Computed values

- MoBr3 [P63/mcm]: optB88-vdW//rev-vdW-DF2 (remark: not checked against measurements; has imaginary modes; open d shells are described poorly without a U) Gibbs free energy of formation at 200 °C from solid Mo and Br$_{2}$ gas at 1 bar (harmonic approximation) -0.567 eV atom⁻¹, Gibbs free energy of formation at 300 °C from solid Mo and Br$_{2}$ gas at 1 bar (harmonic approximation) -0.510 eV atom⁻¹, Gibbs free energy of formation at 400 °C from solid Mo and Br$_{2}$ gas at 1 bar (harmonic approximation) -0.453 eV atom⁻¹
- NiAs-type vanadium phosphide: optB88-vdW//rev-vdW-DF2 (remark: not checked against measurements) free energy of formation from the elements (solid V + black phosphorus) at 200 °C, harmonic approximation -0.772 eV atom⁻¹, free energy of formation from the elements (solid V + black phosphorus) at 300 °C, harmonic approximation -0.763 eV atom⁻¹, free energy of formation from the elements (solid V + black phosphorus) at 400 °C, harmonic approximation -0.755 eV atom⁻¹
- dinickel phosphide [No. 189]: r2SCAN+rVV10//rev-vdW-DF2 (remark: not checked against measurements) free energy of formation from the elements (solid Ni + black phosphorus) at 200 °C, harmonic approximation -0.517 eV atom⁻¹, free energy of formation from the elements (solid Ni + black phosphorus) at 300 °C, harmonic approximation -0.519 eV atom⁻¹, free energy of formation from the elements (solid Ni + black phosphorus) at 400 °C, harmonic approximation -0.522 eV atom⁻¹
- Pt$_{6}$Si$_{5}$ [No. 11]: rev-vdW-DF2 (remark: not checked against measurements) free energy of formation at 200 °C from harmonic phonons -0.652 eV atom⁻¹, free energy of formation at 300 °C from harmonic phonons -0.653 eV atom⁻¹, free energy of formation at 400 °C from harmonic phonons -0.655 eV atom⁻¹
- AlPd$_{5}$ [No. 62]: RPBE//rev-vdW-DF2 (remark: not checked against measurements; counts from a falsely ferromagnetic state of an element) free energy of formation at 200 °C from harmonic phonons -0.449 eV atom⁻¹, free energy of formation at 300 °C from harmonic phonons -0.448 eV atom⁻¹, free energy of formation at 400 °C from harmonic phonons -0.448 eV atom⁻¹
- B2 ScZn [No. 221]: rev-vdW-DF2 (remark: not checked against measurements) free energy of formation at 200 °C from harmonic phonons -0.389 eV atom⁻¹, free energy of formation at 300 °C from harmonic phonons -0.386 eV atom⁻¹, free energy of formation at 400 °C from harmonic phonons -0.383 eV atom⁻¹
- iridium diphosphide [No. 14]: RPBE//rev-vdW-DF2 (remark: not checked against measurements) free energy of formation from the elements (solid Ir + black phosphorus) at 200 °C, harmonic approximation -0.689 eV atom⁻¹, free energy of formation from the elements (solid Ir + black phosphorus) at 300 °C, harmonic approximation -0.681 eV atom⁻¹, free energy of formation from the elements (solid Ir + black phosphorus) at 400 °C, harmonic approximation -0.674 eV atom⁻¹
- CdCl2-type CoCl2 [R-3m]: rev-vdW-DF2 (remark: not checked against measurements; open d shells are described poorly without a U) Gibbs free energy of formation at 200 °C from solid Co and Cl$_{2}$ gas at 1 bar (harmonic approximation) -0.453 eV atom⁻¹, Gibbs free energy of formation at 300 °C from solid Co and Cl$_{2}$ gas at 1 bar (harmonic approximation) -0.404 eV atom⁻¹, Gibbs free energy of formation at 400 °C from solid Co and Cl$_{2}$ gas at 1 bar (harmonic approximation) -0.356 eV atom⁻¹
- cubic ruthenium(VIII) oxide: rev-vdW-DF2 (remark: not checked against measurements) Gibbs free energy of formation at 200 °C from solid Ru and O$_{2}$ gas at 1 bar (harmonic approximation) -0.433 eV atom⁻¹, Gibbs free energy of formation at 300 °C from solid Ru and O$_{2}$ gas at 1 bar (harmonic approximation) -0.372 eV atom⁻¹, Gibbs free energy of formation at 400 °C from solid Ru and O$_{2}$ gas at 1 bar (harmonic approximation) -0.312 eV atom⁻¹
- Cu3Al [Pmmn]: rev-vdW-DF2 (remark: not checked against measurements) free energy of formation at 200 °C from harmonic phonons -0.187 eV atom⁻¹, free energy of formation at 300 °C from harmonic phonons -0.187 eV atom⁻¹, free energy of formation at 400 °C from harmonic phonons -0.186 eV atom⁻¹
- Pd$_{3}$Si [No. 62]: RPBE//rev-vdW-DF2 (remark: not checked against measurements; counts from a falsely ferromagnetic state of an element) free energy of formation at 200 °C from harmonic phonons -0.601 eV atom⁻¹, free energy of formation at 300 °C from harmonic phonons -0.603 eV atom⁻¹, free energy of formation at 400 °C from harmonic phonons -0.604 eV atom⁻¹
- tungsten tetraboride [No. 194]: optB88-vdW//rev-vdW-DF2 (remark: not checked against measurements) free energy of formation at 200 °C from harmonic phonons -0.219 eV atom⁻¹, free energy of formation at 300 °C from harmonic phonons -0.219 eV atom⁻¹, free energy of formation at 400 °C from harmonic phonons -0.219 eV atom⁻¹
- Ru$_{2}$Si [No. 62]: r2SCAN+rVV10//rev-vdW-DF2 (remark: not checked against measurements) free energy of formation at 200 °C from harmonic phonons -0.415 eV atom⁻¹, free energy of formation at 300 °C from harmonic phonons -0.417 eV atom⁻¹, free energy of formation at 400 °C from harmonic phonons -0.419 eV atom⁻¹
- titanium tetrafluoride [No. 62]: optB88-vdW//rev-vdW-DF2 (remark: not checked against measurements; has imaginary modes) Gibbs free energy of formation at 200 °C from solid Ti and F$_{2}$ gas at 1 bar (harmonic approximation) -3.204 eV atom⁻¹, Gibbs free energy of formation at 300 °C from solid Ti and F$_{2}$ gas at 1 bar (harmonic approximation) -3.143 eV atom⁻¹, Gibbs free energy of formation at 400 °C from solid Ti and F$_{2}$ gas at 1 bar (harmonic approximation) -3.083 eV atom⁻¹
- Cu4Al [P213]: rev-vdW-DF2 (remark: not checked against measurements) free energy of formation at 200 °C from harmonic phonons -0.119 eV atom⁻¹, free energy of formation at 300 °C from harmonic phonons -0.120 eV atom⁻¹, free energy of formation at 400 °C from harmonic phonons -0.121 eV atom⁻¹
- P$_{3}$Sc$_{7}$ [No. 186]: RPBE//rev-vdW-DF2 (remark: not checked against measurements) free energy of formation from the elements (solid Sc + black phosphorus) at 200 °C, harmonic approximation -0.940 eV atom⁻¹, free energy of formation from the elements (solid Sc + black phosphorus) at 300 °C, harmonic approximation -0.938 eV atom⁻¹, free energy of formation from the elements (solid Sc + black phosphorus) at 400 °C, harmonic approximation -0.936 eV atom⁻¹
- NiBr2 [R-3m]: r2SCAN+rVV10//rev-vdW-DF2 (remark: not checked against measurements; open d shells are described poorly without a U) Gibbs free energy of formation at 200 °C from solid Ni and Br$_{2}$ gas at 1 bar (harmonic approximation) -0.656 eV atom⁻¹, Gibbs free energy of formation at 300 °C from solid Ni and Br$_{2}$ gas at 1 bar (harmonic approximation) -0.604 eV atom⁻¹, Gibbs free energy of formation at 400 °C from solid Ni and Br$_{2}$ gas at 1 bar (harmonic approximation) -0.553 eV atom⁻¹
- Ir2Si [Pnma]: rev-vdW-DF2 (remark: not checked against measurements) free energy of formation at 200 °C from harmonic phonons -0.441 eV atom⁻¹, free energy of formation at 300 °C from harmonic phonons -0.442 eV atom⁻¹, free energy of formation at 400 °C from harmonic phonons -0.443 eV atom⁻¹
- Ni$_{12}$P$_{5}$ [No. 87]: r2SCAN+rVV10//rev-vdW-DF2 (remark: not checked against measurements; has imaginary modes) free energy of formation from the elements (solid Ni + black phosphorus) at 200 °C, harmonic approximation -0.510 eV atom⁻¹, free energy of formation from the elements (solid Ni + black phosphorus) at 300 °C, harmonic approximation -0.513 eV atom⁻¹, free energy of formation from the elements (solid Ni + black phosphorus) at 400 °C, harmonic approximation -0.516 eV atom⁻¹
- Al$_{3}$Pt$_{5}$ [No. 55]: rev-vdW-DF2 (remark: not checked against measurements) free energy of formation at 200 °C from harmonic phonons -0.900 eV atom⁻¹, free energy of formation at 300 °C from harmonic phonons -0.899 eV atom⁻¹, free energy of formation at 400 °C from harmonic phonons -0.899 eV atom⁻¹
- titanium dichloride [No. 160]: RPBE//rev-vdW-DF2 (remark: not checked against measurements) Gibbs free energy of formation at 200 °C from solid Ti and Cl$_{2}$ gas at 1 bar (harmonic approximation) -1.083 eV atom⁻¹, Gibbs free energy of formation at 300 °C from solid Ti and Cl$_{2}$ gas at 1 bar (harmonic approximation) -1.022 eV atom⁻¹, Gibbs free energy of formation at 400 °C from solid Ti and Cl$_{2}$ gas at 1 bar (harmonic approximation) -0.963 eV atom⁻¹
- MnP-type platinum silicide: r2SCAN+rVV10//rev-vdW-DF2 (remark: not checked against measurements) free energy of formation at 200 °C from harmonic phonons -0.694 eV atom⁻¹, free energy of formation at 300 °C from harmonic phonons -0.696 eV atom⁻¹, free energy of formation at 400 °C from harmonic phonons -0.697 eV atom⁻¹
- Al$_{2}$Zr$_{3}$ [No. 136]: rev-vdW-DF2 (remark: not checked against measurements) free energy of formation at 200 °C from harmonic phonons -0.384 eV atom⁻¹, free energy of formation at 300 °C from harmonic phonons -0.381 eV atom⁻¹, free energy of formation at 400 °C from harmonic phonons -0.378 eV atom⁻¹
- Ti3P-type SiTa$_{3}$: optB88-vdW//rev-vdW-DF2 (remark: not checked against measurements) free energy of formation at 200 °C from harmonic phonons -0.351 eV atom⁻¹, free energy of formation at 300 °C from harmonic phonons -0.347 eV atom⁻¹, free energy of formation at 400 °C from harmonic phonons -0.343 eV atom⁻¹